Computed values

KNaO (F-43m) by PW91 → formation enthalpy -1.1 eV/atom
TiHfS$_{4}$ (P$\bar{4}$m2) by rSCAN (remark: doubtful: it includes the strain energy of another functional's geometry) → formation enthalpy -1.3 eV/atom
ZrHf$_{2}$Y (P$\bar{6}$m2) by LAK → formation enthalpy 0.1 eV/atom
cubic perovskite TiMgO$_{3}$ by SevenNet-l3i5+D3(BJ) (machine-learned potential) → formation enthalpy -2.6 eV/atom; vs lab value: TiMgO3 (R-3): formation enthalpy = -1576.2 kJ/mol
AlGa$_{2}$InSb$_{4}$ (Pm) by PET-OMat-S (machine-learned potential) → formation enthalpy -0.1 eV/atom
BiNaO$_{3}$ (R3c), initial symmetry R3c by SevenNet-0 (machine-learned potential) → formation enthalpy -1.1 eV/atom
Al$_{4}$GaSb$_{5}$ (R3m) by PBEsol → formation enthalpy -0.1 eV/atom
CuLiF$_{2}$ (P4/mmm) by PBEsol → formation enthalpy -1.8 eV/atom